First-principles data

Compound  Case  Theory  Remark  Result
an adlayer of CH on Si-terminated Mo5Si3(110)  1.01 nm² cell  r2SCAN+rVV10//rev-vdW-DF2  not checked against measurements; the surface itself rearranges  average formation energy per adsorbate with respect to CH₄ and H₂ gases, 13.9 adsorbates/nm² 1.87 eV; average formation energy per adsorbate with respect to CH₄ and H₂ gases, 14.9 adsorbates/nm² 1.93 eV
NH₂ adlayer on the Al/Rh-terminated RhAl(110) surface  1.01 nm² surface supercell  optB88-vdW//rev-vdW-DF2  not checked against measurements; the surface itself rearranges; at best metastable in rev-vdW-DF2  average formation energy per adsorbate with respect to NH₃ and H₂ gases, 14.8 adsorbates/nm² 0.14 eV
N adlayer on the Si-terminated NbSi₂(101̄2) surface  1.53 nm² surface supercell  rev-vdW-DF2  not checked against measurements  average formation energy per adsorbate at a coverage of 0.7 nm⁻², relative to gas-phase N₂ -1.24 eV
an adlayer of atomic P on Si-terminated IrSi(011) (axes b < a < c)  1.57 nm² cell  rev-vdW-DF2  not checked against measurements  average formation energy per adsorbate with respect to PH₃ and H₂ gases, 0.6 adsorbates/nm² -0.78 eV; average formation energy per adsorbate with respect to PH₃ and H₂ gases, 5.1 adsorbates/nm² -0.90 eV; average formation energy per adsorbate with respect to PH₃ and H₂ gases, 7.6 adsorbates/nm² -0.91 eV; average formation energy per adsorbate with respect to PH₃ and H₂ gases, 10.2 adsorbates/nm² -0.91 eV; average formation energy per adsorbate with respect to PH₃ and H₂ gases, 10.8 adsorbates/nm² -0.87 eV; average formation energy per adsorbate with respect to PH₃ and H₂ gases, 15.3 adsorbates/nm² -0.67 eV
NH overlayer on tetragonal MoSi₂(110) (mixed Mo/Si termination)  1.25 nm² surface supercell  rev-vdW-DF2  not checked against measurements; the surface itself rearranges; may be far too high, as forms that rebuild the surface were set aside  average formation energy per adsorbate with respect to NH₃ and H₂ gases, 14.4 adsorbates/nm² 0.10 eV
SiH₃ adlayer on the W(110) surface  1.14 nm² surface supercell  r2SCAN+rVV10//rev-vdW-DF2  lies above a mixture of thinner and denser layers in rev-vdW-DF2  average formation energy per adsorbate with respect to SiH₄ and H₂ gases, 1.8 adsorbates/nm² -2.79 eV; average formation energy per adsorbate with respect to SiH₄ and H₂ gases, 2.6 adsorbates/nm² -2.76 eV
an adlayer of CH3CH(CH3)O on Al-terminated γ-TiAl(110)  1.37 nm² cell  optB88-vdW//rev-vdW-DF2  not checked against measurements; the surface itself rearranges; at best metastable in rev-vdW-DF2; may be far too high, as forms that rebuild the surface were set aside  ΔEf per adsorbate at θ = 8.8 nm⁻² (ref. CH₄(g), H₂O(g), H₂(g)) 2.80 eV
an adlayer of CN on Al-terminated RuAl(100)  1.07 nm² cell  RPBE//rev-vdW-DF2  not checked against measurements; the surface itself rearranges; at best metastable in rev-vdW-DF2; may be far too high, as forms that rebuild the surface were set aside  ΔEf per adsorbate at θ = 11.2 nm⁻² (ref. CH₄(g), NH₃(g), H₂(g)) 3.24 eV